Computed values

Within r²SCAN+rVV10, the band of the antisymmetric C-H stretch of CH3 bonded to O (4 modes per cell) at the reacting site after the step O-H* + SiPh(OMe)3 → O-SiPh(OMe)2* + MeOH on hydroxylated α-Al2O3(0001), with 15.3 bridging OH per nm² (1.4 nm² cell) (remark: such values missed their lab check in r2SCAN+rVV10; the product may have lower forms) is found to have a harmonic wavenumber (intensity-weighted mean) of 3073 cm-1, an anharmonic wavenumber (Morse estimate) of 2940 cm-1 and a harmonic wavenumber with D in place of H of 2280 cm-1.